First-principles data

Compound & Symmetry & Theory & Result \\
\hline
C$_3$HClO$_3$ & P2$_1$/c & r2SCAN+D3(BJ) & density 1.903 g/cm³; mean distance to the nearest neighbour 1.283 Å; lattice constant a 3.682 Å; lattice constant b 9.384 Å; lattice constant c 12.32 Å; β of the conventional cell 99.04 ° \\
LiNOZr & Pmmn & PBEsol & density 4.941 g/cm³; mean distance to the nearest neighbour 2.142 Å; lattice constant a 3.200 Å; lattice constant b 4.302 Å; lattice constant c 6.258 Å; mean distance from the Zr site to its 6 nearest neighbours 2.167 Å \\